When Cd3HgSTe3 (#6) (+0.5% (100) biaxial strain) is calculated with Stillinger-Weber (force field), the E_strain is 0.420 meV per atom and the average in-plane stress (σ_xx + σ_yy)/2 (tensile > 0) is 0.430 GPa.
When BaSrRu2O6 (#225) (-1.5% (111) biaxial strain) is calculated with SevenNet-0 (machine-learned potential), the E_strain is 4.513 meV per atom and the average in-plane stress (σ_xx + σ_yy)/2 (tensile > 0) is -3.754 GPa.